| Compound | Space group | Case | Method | Remark | Result |
|---|---|---|---|---|---|
| Ge2SiN4 | Pm | Sb substituting for Si (site 1 of 2), 16.7% Sb | revPBE+D3(BJ) | - | calculated largest gap near E_F 1.512 eV; calculated occupied-unoccupied gap 0.000 eV |
| TiZrNTe2 | R3m, #160 | two-dimensional (2D) nanosheet, 2-layer | optB88-vdW | doubtful | vacuum work function 3.92 eV |